Simulation summary

According to r²SCAN, from the optical spectrum, Sc3HfN4 (Cmmm) has an intraband plasma frequency of 5.17 eV.

According to r²SCAN, the (01-15) surface of rhombohedral Co8Zr3Mg (R3m, no. 160) has a surface energy γ of 2.31 J/m².

At the Boltzmann equation in r²SCAN+U+rVV10 level, trigonal disodium sulfite (P-3, no. 147) shows a relative contribution of phonon coherences to the lattice thermal conductivity at 300 K (BTE, r2SCAN+U) of 34.94 %, a r2SCAN+U BTE phonon thermal conductivity κph in the direction of poorest heat conduction at 300 K of 1.05 W/(m·K), a lattice thermal conductivity anisotropy κ_max/κ_min at 300 K (r2SCAN+U, BTE) of 1.40, a mean relative phonon linewidth at 300 K (BTE, r2SCAN+U) of 6.59 % and a r2SCAN+U+rVV10 mean lattice thermal conductivity κl at 300 K of 1.33 W/(m·K).

According to r²SCAN+rVV10, tetragonal ZnCdGe2P4 (I-4, no. 82) has a ρ of 4.43 g/cc, an energy relative to competing phases of 12 meV atom⁻¹ and a cohesive energy per atom of 3.37 eV/atom.